Formula	Symmetry	System	Theory	Result
antifluorite lithium selenide	-	+2% isotropic strain within the (111) plane	MS2	calculated band gap 3.4 eV
cubic ordered Na0.25Li0.75H	Pm-3m	-	MS2	volume 10 Å³ per atom
cubic beryllium telluride	F-43m	-	PBEsol	volume 22 Å³ per atom
CsCl-type cobalt aluminide	-	-	optB86b-vdW	volume 11 Å³ per atom